First-principles data

When a neutral vacancy on the Br sublattice (3-fold site) in strontium dibromide (SrBr2) [Pnma] (24-atom cell) is calculated with RPBE (remark: doubtful), the total spin moment per cell is 0.000 Bohr magnetons and the max. atomic spin moment ms is 0.000 Bohr magnetons.
When a neutral vacancy on the Te sublattice (next to 3 Al) in a sheet of Al3Ga2InTe6 (36-atom cell) is calculated with PBEsol+D3 (remark: doubtful), the electron affinity χ is 4.4 eV.
When PtSe8Sn3 [C2/m] is calculated with rev-vdW-DF2, the hole effective mass (harmonic mean over directions) is 0.300 m_0.
We ran GGA-PBEsol on a neutral Ca-on-Sb antisite defect in CaMn2Sb2 [P-3m1] (under -2.4% of biaxial strain in the (0001) plane (on the ordered crystal's own axes), 30-atom cell) (remark: doubtful) and found that its N(E) within ~0.4 eV of EF is 0.584 states/eV per atom and its degree of spin polarisation around EF is 5.53 %.
We ran GGA-PBEsol on rock-salt hafnium mononitride [Fm-3m] (remark: doubtful: it includes the strain energy of another functional's geometry) and found that its formation enthalpy is -1.9 eV/atom. Measurements on it find a formation enthalpy of -373.6 kJ/mol (298.15 K).
When the (10-10) surface of CoAl [R-3m] (3.9 Å film) is calculated with GGA-PBEsol, the surface energy γ is 1.9 J/m².
When a (11-20) slab of CNNbTi [R3m] (7.6 Å film) is calculated with GGA-PBEsol, the surface energy γ is 3.2 J/m².
When Cd6SSe4Te [Cm] is calculated with GGA-PBEsol, the effective mass of electrons is 0.06 m_0.
We ran GGA-PBE on AsGaIn2P2 [Imm2] and found that its cell length a is 4.164 Å, its lattice parameter b is 12.44 Å, its unit cell dimension c is 5.895 Å, its density is 4.743 g/cm³, its average nearest-neighbor distance is 2.471 Å and its minimum interatomic distance is 2.389 Å.
When a neutral vacancy on the W sublattice in a sheet of SSeW (36-atom cell) is calculated with GGA-PBE, the separation of the outermost nuclei along the surface normal is 3.291 Å, the mean outward NN displacement Δr around the defect is 0.033 Å and the largest displacement of a host atom is 0.116 Å.
We ran DFT-LDA on a (11-20) slab of CGe4Si3 [P3m1] (9.4 Å film) and found that its electron affinity χ is 4.8 eV.
We ran PET-OMat-S (machine-learned potential) on ordered Sn0.5Ge0.5 [P6_3mc] and found that its volume per atom is 30 Å3/atom.
We ran PBE+D3(BJ) on a nanosheet of MoSe3TeW [Pmc2_1] (2 layers) and found that its cleaving energy is 0.6 J/m².
When K2NbO6Ta [P4/mmm] is calculated with GGA-PBEsol, the elastic tensor component C44 is 97.11 GPa, the Poisson's ratio (Voigt–Reuss–Hill average) is 0.239, the longitudinal wave speed cL in a polycrystal is 7.867 km s⁻¹, the vt (polycrystal) is 4.606 km s⁻¹ and the elastic-constant Debye temperature TD is 652.0 K.
We ran PBE+D3(BJ) on a sheet of HfSSe [Cm] (1 layer) and found that its cleaving energy is 0.4 J/m².
When cubic perovskite KMnF3 [Pm-3m] is calculated with PET-OMat-S+D3(BJ) (machine-learned potential), the longitudinal wave speed cL in a polycrystal is 5.615 km s⁻¹, the vt (polycrystal) is 2.991 km s⁻¹ and the elastic-constant Debye temperature TD is 401.7 K. Experimentally, it has a longitudinal speed of sound of 5.581 km/s (perovskite, single crystal, 298 K, Hill average of single-crystal constants, ultrasonic pulse), a transverse speed of sound of 3.014 km/s (cubic perovskite, 298 K, Hill average of single-crystal elastic constants, ultrasonic pulse) and a Debye temperature of 408.7 K (perovskite, single crystal, 298 K, from elastic constants, from Hill average velocities, ultrasonic pulse).